TPSS run on ordered Sn0.25Ge0.5625Si0.1875 (Cm), -2% biaxial strain parallel to (100) finished: strain energy per atom = 8.787 meV/atom, average in-plane stress (σxx + σyy)/2 (tensile > 0) = -2.854 GPa
PBE+D3(BJ) run on SrCdAsCl (Pmm2) finished: computed bandgap = 0.0 eV
PBEsol run on KTiPCl (R3m), uniaxial strain ε = -1.5% along [0001] finished: unit cell dimension a = 3.716 Å, lattice parameter c = 21.68 Å, mass per unit volume = 2.948 g/cc, mean NN distance = 2.661 Å, minimum first-shell distance around Cl = 2.739 Å, distance from Cl to its farthest first-shell neighbor = 2.739 Å
PBE run on BiRuO3 (R3m) finished: atomic volume = 13 Å3/atom